formula & space group & theory & remark & result & expt. \\
\hline
cubic ordered Hg$_{0.25}$Cd$_{0.75}$ & Pm-3m & DFT (r2SCAN) & - & √⟨v_F²⟩ 14.53 10⁵ m/s; a-axis plasma frequency 9.15 eV; b-axis plasma energy ħω_p 9.15 eV; plasma energy along the c direction 9.15 eV & - \\
hexagonal PrZn$_3$P$_3$(10-10) slab & P6$_3$/mmc & DFT (r2SCAN) & 4f levels left out & IP 4.50 eV & - \\
CrO3 & Pnma & hybrid DFT (HSE06) & - & calculated energy band gap 3.39 eV & CrO3 (Ama2): band gap = 2.0 eV \\
CoGe & P-62m & DFT (r2SCAN) & - & mean atomic volume 13.5 Å^3/atom & - \\